First-principles data

## GeSi3 (P-4m2), Gd on Ge's site, an ordered alloy
DFT (r2SCAN) results
remark: may be far off, from a poor partition
Bader charge of the Gd atom in charge state +1: 1.46 e
Bader charge of the Gd atom in charge state -1: 1.53 e

## CuAu-ordered GaAlAs2 (P-4m2, No. 115), Gd_Al, chemically ordered alloy
DFT (r2SCAN) results
Bader charge of the Gd atom in charge state 0: 1.66 e

## anatase (titanium dioxide), Gd_Ti
DFT (r2SCAN) results
Bader charge of the Gd atom in charge state -1: 2.18 e

## indium gallium zinc oxide (R3m, No. 160), Gd_Zn
DFT (r2SCAN) results
Bader charge of the Gd atom in charge state +1: 2.13 e